Formula & Symmetry & System & Theory & Remark & Electron affinity [eV] & measured \\
\hline
SnSi3 & C2/m & (110)-oriented surface, H-terminated 7.7 Å slab & DFT-PBEsol & - & 3.44 & - \\
Mo3WS4Se4 & - & two-dimensional crystal & HSE06@PBE & doubtful & 3.92 & - \\
2H-SnS2 & - & two-dimensional crystal, 1 monolayer & DFT (LDA) & - & 5.52 & SnS2 (P-3m1): electron affinity 4.2 eV \\
CdHgTe2 & Pmn21 & (100) surface, 6.9 Å film & TPSS & - & 3.68 & - \\
Mo2SeS3 & Cm & two-dimensional crystal, 2 monolayers & DFT (LDA) & doubtful & 4.26 & - \\
CdZnSSe & P3m1 & (11-20) surface, 6.2 Å film & DFT-PBE & - & 3.95 & - \\
BN & - & two-dimensional crystal & PBEsol+D3(BJ) & - & 1.24 & - \\
Ge3Si & Imm2 & (010) surface, 6.5 Å film, hydrogen-capped & DFT-PBE & - & 3.60 & - \\
Ge2SSe & P21/m & sheet, 4 layers & DFT-r2SCAN & - & 3.59 & - \\
wurtzite BP & - & (10-10)-oriented surface, d_slab = 11.1 Å & DFT-r2SCAN & - & 4.43 & - \\
rock-salt RbH & Fm-3m & (110)-oriented surface, d_slab = 12.6 Å & HSE06@PBE & - & 0.76 & - \\
BaZnF4 & Cmc21 & (110) surface, 4.0 Å film & RPBE & - & 0.94 & - \\
β-RuP4 & P-1 & (010)-oriented surface, d_slab = 13.2 Å & DFT-r2SCAN & - & 5.05 & - \\
Al4PAs2Sb & R3m & (11-20)-oriented surface, d_slab = 10.2 Å & HSEsol & - & 4.40 & - \\
hexagonal LiI & - & (10-10)-oriented surface, d_slab = 15.8 Å & DFT-HSE06 & - & 1.95 & LiI (Fm-3m): electron affinity 1.4 eV \\
Cs2ClI & R-3m & (11-20)-oriented surface, d_slab = 10.0 Å & DFT (LDA) & - & 1.68 & - \\
K2MgH2F2 & I4/mmm & (001) surface, 6.6 Å film & DFT-PBEsol & - & 0.74 & - \\
hexagonal La2O3 & - & (0001)-oriented surface, d_slab = 6.0 Å & PBE+D3 & - & 1.46 & La2O3 (P-3m1): electron affinity 1.9 eV \\
LiInAsCl & R3m & (11-20)-oriented surface, d_slab = 8.4 Å & revPBE & - & 3.50 & - \\
rock-salt RbF & Fm-3m & (001)-oriented surface, d_slab = 8.4 Å & HSE06@PBE & - & 0.68 & - \\
Si-I & - & (111)-oriented surface, H-terminated 12.6 Å slab & DFT-HSE06 & - & 3.51 & - \\
Bi3SbSe3Te3 & - & V_Se^× defect (next to 3 Bi) in a sheet, 20-site supercell & revPBE & - & 4.37 & - \\
Sb2Cl3I3 & P31m & two-dimensional crystal, 1 monolayer & DFT (LDA) & doubtful & 4.63 & - \\
GeC & P63/mmc & sheet, 4 layers & HSE06@PBE & - & 4.06 & - \\
MgIn2HfO6 & P-3m1 & (11-20)-oriented surface, d_slab = 7.0 Å & HSE06@PBE & - & 3.68 & - \\
antifluorite Rb2Se & Fm-3m & (111)-oriented surface, d_slab = 13.8 Å & HSE06@PBE & - & 1.12 & - \\
Nb2O5 & - & V_Nb^× defect (5-fold site) in a sheet, 28-site supercell & DFT-HSE06 & doubtful & 8.93 & - \\
InCu3O2 & R-3m & (0001)-oriented surface, d_slab = 13.1 Å & DFT-PBE & - & 3.88 & - \\
MgZn2O3 & Imm2 & (010)-oriented surface, d_slab = 9.7 Å & DFT-PBEsol & - & 4.46 & - \\
AlBNP & Cm & (010)-oriented surface, d_slab = 7.7 Å & PBE+D3(BJ) & - & 4.05 & - \\
GaAlSbBi & - & thin (11-20)-oriented layer, approximately 9 Å thick, indexed in the ordered unit cell, with As on the outermost Bi sites & PBE+D3(BJ) & - & 4.02 & - \\
tetragonal ZrO2 & - & (100)-oriented surface, d_slab = 3.6 Å & revPBE & - & 2.55 & ZrO2 (phase not stated): electron affinity 2.5 eV \\